crystal	space group	system	theory	remark	result
MoP	P-6m2	Ti migration by the vacancy mechanism, on Mo's site, paired with a vacancy of Mo	PBEsol on r2SCAN geometries	not checked against measurements; a structure wasn't relaxed in its final electronic state; a saddle isn't fully relaxed; activation energies built on it missed their lab check	migration barrier (within the (001) plane) 4.16 eV; upper bound on the migration barrier (in all three dimensions) 5.64 eV; top of the highest hop in which the guest moves (above the lowest guest-vacancy pair) 3.10 eV
amorphous indium-gallium oxide (1:1 In:Ga)	-	O atom (bonded to 2 In and 1 Ga; 2.98 Å from the defect) at interstitial H (charge -1; as H on metal; nearest metals In at 1.8 Å, In at 2.2 Å, In at 2.5 Å, Ga at 3.0 Å and Ga at 3.2 Å)	LAK on r2SCAN geometries	such values missed their lab check; a learned potential made the glass; usually not the lowest form at this charge	quadrupole coupling C_Q of ¹⁷O 5.44 MHz
hydroxylated α-cristobalite SiO2(101) (single silanols, 4.9 OH/nm²)	-	loss peak (mostly the rock of CH3 bonded to N; the higher in wavenumber of 2 such) in the infrared difference spectrum (after less before, reacting groups only, field normal to the surface, 20 cm-1 line width) of the step O-Hf(C5H5)(NMe2)(OH)* + H2O → O-Hf(C5H5)(OH)2* + HNMe2 (earlier: HfCp(NMe2)3 binds at O-H and loses NMe2 as HNMe2, then H2O replaces the grafted group's NMe2 with OH, releasing HNMe2), lateral cell size 1.6 nm²	r2SCAN+rVV10	not checked against measurements; the product may have lower forms	infrared intensity lost (per cell, as that of one line of the same height) 7.5 km/mol
alpha-quartz GeO2	-	fluorine-hafnium pair (FO–HfGe), charge 0, spin 1/2, about C1 symmetry, nucleus: Hf with 3 O at 1.90 to 1.93 Å and 1 F at 1.97 Å, part of the defect, 3.17 Å from the atom with the most spin	r2SCAN on HSE06 geometries	this charge is never the stable one; the isotropic part lacks core polarization	isotropic ¹⁷⁷Hf hyperfine coupling a 41.9 MHz; axial ¹⁷⁷Hf hyperfine coupling b (A∥ = a + 2b) 4.93 MHz